Computed values

m-hafnia, Hᵢ–Nᵢ center, net spin 1 μB at charge +3 and 0 μB at charge +2, in a metastable form at charge +2
functional: HISS
remark: the pair isn't bound at some charges; the host also self-traps holes; such values missed their lab check
vertical photoluminescence energy for hole capture at charge +2: 0.42 eV
E_opt (vertical), hole photoionization to the valence band from charge +3: 4.54 eV